First-principles data

Formula; Symmetry; Case; Functional; Remark; Result
Si3N4 on the polar faces of GaN; -; "N atom (bonded to 3 Si at 1.63 to 1.80 Å; 3.8 Å from the defect's centre; 4.1 Å into the amorphous Si3N4 from the interface at the Ga face (0001) of GaN) at an N vacancy (charge -1; 5.5 Å into the amorphous Si3N4 from the interface at the Ga face (0001) of GaN) in a stack"; r²SCAN ΔSCF on HSE06 geometries; "atoms' shifts narrowly missed their lab check; one small model of the interface; includes a wider rearrangement of the stack; atoms move off their sites; a bond of the stack has broken; includes this model's interface dipole"; ΔBE(N 1s) vs. the interior average of defect-free GaN -1.12 eV
hydroxylated monoclinic HfO2(-111), with 2.3 terminal OH and 2.3 bridging OH per nm²; -; "N atom (in C6H18HfN3; bonded to 2 C and Hf, and to Hf of the surface; one of 2 alike) of reacted Hf(NMe2)4 (split into C6H18HfN3 (on Hf and O) and C2H7N (with H from the slab, with no bond to the surface)), coverage 0.76 per nm²"; r²SCAN ΔSCF on r²SCAN+rVV10 geometries; "not checked against measurements; other products may be lower"; "N 1s core-electron binding energy shift (ΔCEBE) relative to N coordinated by 2 C and one Hf in the free TDMAH molecule 0.10 eV; ΔBE_initial(N 1s) relative to N bound to 2 C and Hf in gas-phase TDMAHf 1.18 eV; electronic relaxation contribution to the nitrogen 1s core-electron binding energy shift relative to N bound to 2 C and Hf in gas-phase Hf[N(CH3)2]4 -1.08 eV"
wurtzite ZnO; P63mc; N on O's site next to Sn on Zn's site, charge +1, atom: N with 3 Zn at 1.96 to 1.97 Å and 1 Sn at 1.97 Å, part of the defect; PBEsol ΔSCF on r²SCAN geometries; such values missed their lab check; N 1s XPS chemical shift vs. N on the O site (q = -1) 1.85 eV
(0001) surface of ruthenium with every fcc hollow occupied by one hydrogen atom; -; "N atom (in NH; bonded to H, and to 3 Ru of the surface) of reacted atomic N (turned into NH (with H from the slab, on Ru)), coverage 0.99 × 10¹⁴ cm⁻²"; RPBE ΔSCF on r²SCAN+rVV10 geometries; "not checked against measurements; other products may be lower"; ΔBE(N 1s) vs. N bonded to 3 H in gas-phase NH3, after adding the work function Φ of the adsorbate-free surface -3.12 eV
β-gallium oxide; -; carbon–nitrogen defect pair (CO–NO), charge -1, on the O site with 3 Ga at 1.84 to 1.94 Å, atom: N with 1 C at 1.56 Å and 3 Ga at 1.92 to 2.00 Å, part of the defect; PBEsol ΔSCF on r²SCAN geometries; such values missed their lab check; N 1s XPS chemical shift vs. N on the O site (q = -1) 1.70 eV
amorphous SiO2 with 4.1 OH per nm²; -; "N atom (in C2H8NSi; bonded to 2 C and Si; accepting an H bond from O) of the adsorbed product of the step O-SiH(NMe2)2* → O-SiH2(NMe2)* + MeN=CH2 (earlier: SiH(NMe2)3 binds at O-H and loses NMe2 as HNMe2), coverage 0.69 per nm²"; HSE06 ΔSCF on r²SCAN+rVV10 geometries; "not checked against measurements; one small patch, and a learned potential made the glass; the surface is metastable, as it has a lower form; the product may have lower forms"; N 1s BE shift relative to N coordinated to 2 C and one Si in tris(dimethylamino)silane (TDMAS) vapor 1.07 eV
beta-silicon nitride; P63/m; phosphorus–vacancy defect pair (PSi–VN), charge +2, on the N site with 3 Si at 1.73 to 1.74 Å, atom: N with 1 P at 1.72 Å and 2 Si at 1.77 to 1.80 Å, 1.7 Å from the defect; HSE06 ΔSCF on r²SCAN geometries; such values missed their lab check; "N 1s XPS chemical shift vs. the equivalent site in the defect-free crystal 1.45 eV; N 1s binding energy minus its site-averaged value in the defect-free lattice 1.55 eV"
SiO2-on-Si3N4 structure; -; "N atom (bonded to 3 Si at 1.73 to 1.79 Å; 4.9 Å from the defect's centre; 3.1 Å into the amorphous Si3N4 from the interface) at an O vacancy (charge 0; 0.4 Å into the amorphous Si3N4 from the interface) in a stack"; PBEsol ΔSCF on HSE06 geometries; "atoms' shifts narrowly missed their lab check; one small model of the interface"; "N 1s BE shift (reference: mean peak position inside the amorphous Si3N4, defect absent) 0.23 eV; initial-state contribution to the N 1s core-level shift relative to the mean line position inside defect-free amorphous Si3N4 0.25 eV; core-hole relaxation contribution to the N 1s chemical shift vs. the defect-free a-Si3N4 interior average -0.02 eV"
aluminum nitride; -; germanium on the aluminum site (GeAl), charge +1, atom: N with 1 Ge at 1.87 Å and 3 Al at 1.92 to 1.94 Å, 1.9 Å from the defect; r²SCAN ΔSCF; such values missed their lab check; "N 1s core-level shift relative to the perfect crystal 1.22 eV; N 1s BE shift due to initial-state effects, relative to the perfect lattice 1.40 eV; screening contribution to the N 1s binding-energy shift with respect to the pristine crystal -0.18 eV"
bare Co(0001); -; "N atom (in C6H18N3Si; bonded to 2 C and Si) of reacted SiH(NMe2)3 (split into C6H18N3Si (on Co) and H (on Co)), coverage 1.19 per nm²"; r²SCAN ΔSCF on r²SCAN+rVV10 geometries; "not checked against measurements; other products may be lower; the hole is probably overscreened in this small cell"; "N 1s core-level shift (CLS) referenced to N with 2 C and one Si as bonded neighbors in the free SiH(NMe2)3 molecule, corrected by adding the work function of the adsorbate-free surface -0.30 eV; final-state (screening) part of the N 1s shift (relative to N bonded to 2 C and Si in gaseous SiH(NMe2)3, after adding the adsorbate-free surface's work function) -1.85 eV"
gallium nitride; -; gold on the gallium site (AuGa), charge -2, atom: N with 3 Ga at 1.87 Å and 1 Au at 2.31 Å, 2.3 Å from the defect; r²SCAN ΔSCF; such values missed their lab check; "N 1s core-level shift relative to the perfect crystal -1.73 eV; N 1s BE shift due to initial-state effects, relative to the perfect lattice -1.58 eV; screening contribution to the N 1s binding-energy shift with respect to the pristine crystal -0.15 eV"
OH-terminated amorphous Al2O3 (7.2 OH nm⁻²); -; "N atom (bonded to 2 H and N; donating an H bond to O) of intact adsorbed N2H4, coverage 0.90 × 10¹⁴ cm⁻²"; PBEsol ΔSCF on r²SCAN+rVV10 geometries; "not checked against measurements; one small patch, and a learned potential made the glass; the surface is metastable, as it has a lower form"; N 1s core-level shift with respect to N bound to 2 H and another N in gaseous N2H4 0.18 eV
bare Ge(100) in the p(2×2) buckled-dimer reconstruction; -; "N atom (in C6H18HfN3; bonded to 2 C and Hf; one of 2 alike) of the adsorbed product of the step Hf(NMe2)4 → Hf(NMe2)3* + NMe2*, coverage 0.78 × 10¹⁴ cm⁻²"; PBEsol ΔSCF on r²SCAN+rVV10 geometries; "not checked against measurements; the product may have lower forms"; N 1s core-electron binding energy shift (ΔCEBE) relative to N coordinated by 2 C and one Hf in the free TDMAH molecule 0.23 eV
p(2×1)-O/Mo(110) (0.5 ML, threefold hollow); -; "N atom (in C9H17N2Zr; bonded to 2 C and Zr, and to Mo of the surface) of reacted ZrCp(NMe2)3 (split into C9H17N2Zr (on Mo and O) and C2H6N (on Mo)), coverage 0.89 × 10¹⁴ cm⁻²"; RPBE ΔSCF on r²SCAN+rVV10 geometries; "not checked against measurements; other products may be lower"; shift in nitrogen 1s binding energy from that of nitrogen bonded to 2 C and Zr in gaseous cyclopentadienyl tris(dimethylamino)zirconium, after addition of the adsorbate-free surface's work function 0.63 eV
clean TiN(100); -; "N atom (in C9H24HfN3; bonded to 2 C and Hf, and to Ti of the surface; one of 2 alike) of the adsorbed product of the step Hf(NEtMe)4 → Hf(NEtMe)3* + NEtMe*, coverage 0.86 × 10¹⁴ cm⁻²"; r²SCAN ΔSCF on r²SCAN+rVV10 geometries; "not checked against measurements; the product may have lower forms; the hole is probably overscreened in this small cell"; "core-level N 1s binding-energy shift (relative to N bonded to 2 C and Hf in gaseous Hf(NEtMe)4, after adding the adsorbate-free surface's work function) -0.68 eV; final-state (screening) part of the N 1s shift (relative to N bonded to 2 C and Hf in gaseous Hf(NEtMe)4, after adding the adsorbate-free surface's work function) -1.84 eV"
Ir(111) surface with a 1/4 ML (2×2) oxygen overlayer in fcc hollow sites; -; N atom (bonded to 3 C, and to Ir of the surface) of intact adsorbed NMe3, coverage 0.98 × 10¹⁴ cm⁻²; r²SCAN ΔSCF on r²SCAN+rVV10 geometries; not checked against measurements; "core-level N 1s binding-energy shift (relative to N bonded to 3 C in gaseous NMe3, after adding the adsorbate-free surface's work function) 0.70 eV; initial-state part of the N 1s shift (relative to N bonded to 3 C in gaseous NMe3, after adding the adsorbate-free surface's work function) 3.63 eV; final-state (screening) part of the N 1s shift (relative to N bonded to 3 C in gaseous NMe3, after adding the adsorbate-free surface's work function) -2.93 eV"